Q: What does r²SCAN give for amorphous Fe85B10Si5 (remark: a learned potential made the glass)?
A: The volumetric mass density is 7.332 g/cm3, the mean coordination number (MCN) is 12.4, the bond length averaged over all bonds is 2.523 angstrom and the energy of formation is 0.0443 eV/atom.

Task: estimate the r²SCAN+rVV10 result for amorphous La0.6Nb0.4O1.9 (remark: a learned potential made the glass).
Answer: volumetric mass density 5.620 g/cm3, elastic modulus (E) 72.5 GPa, average coordination number of the cations 6.49, bond length averaged over all bonds 2.309 angstrom and energy of formation -3.44 eV/atom

Q: What does r²SCAN give for amorphous B22C9Co59Fe10 (remark: a learned potential made the glass)?
A: The volumetric mass density is 7.913 g/cm3, the mean coordination number (MCN) is 11.5, the bond length averaged over all bonds is 2.346 angstrom and the energy of formation is 0.0848 eV/atom.

Task: estimate the a learned potential result for amorphous Si93Mg7 oxynitride with 16% N.
Answer: volumetric mass density 2.424 g/cm3, number density n 72.85 atoms/nm³ and average coordination number of the cations 4.035